Computed values

Sn3Se4 (C2/m)
functional: DFT-r2SCAN
D(E) averaged from about 0.2 eV below to about 0.2 eV above EF: 0.383 states/eV per atom

ZnSnMg2O4 (P2/m), at 8 GPa
functional: SCAN
remark: doubtful
harmonic average of the effective mass of holes over crystal directions: 0.927 m_e

Zn2CdSe2Te (P3m1)
functional: DFT-HSE06
ρ_calc: 5.428 g/cm³
mean nearest-neighbor separation: 2.554 Å
lattice parameter a: 4.227 Å
c: 20.90 Å
average distance from the Cd site to its 4 nearest neighbors: 2.679 Å

AgCd2GaS4 (Pm)
functional: PET-MAD-S 1.6 (machine-learned potential)
heat of formation: -0.7 eV/atom

TiCaF5 (C2/c)
functional: DFT-r2SCAN
net magnetic moment μ: 0.1 μ_B/atom

GeSi3 (P-4m2)
functional: SCAN+rVV10
heat of formation: 0.0 eV/atom

EuSe2 (europium diselenide) (Immm)
functional: OFR2
remark: doubtful: it includes the strain energy of another functional's geometry
total-energy difference E − E_P4/nmm: 103.5 meV/atom

Ga4B3As7 (R3m), -2% biaxial strain in the (0001) plane
functional: GW (G₀W₀@r2SCAN)
theoretical E_gap: 0.9 eV

AlB5N6 (P3m1), at 3 GPa
functional: DFT-PBEsol
lattice parameter a: 2.630 Å
c: 13.12 Å
ρ_calc: 3.487 g/cm³
mean nearest-neighbor separation: 1.571 Å
minimum first-shell distance around B: 1.523 Å
maximum first-shell B–neighbour separation r_max: 1.609 Å

Sc4CP2 (I4/mmm)
functional: HSEsol
theoretical E_gap: 0.0 eV

C4H9PO4S (Pc), +3% uniaxial strain along [001], other dimensions held
functional: rVV10
remark: doubtful
conduction-band effective mass: 3.68 m_e

SnPb5S5Se (Pm), +2% uniaxial strain along [100]
functional: DFT-HSE06
maximum first-shell Se–neighbour separation r_max: 3.167 Å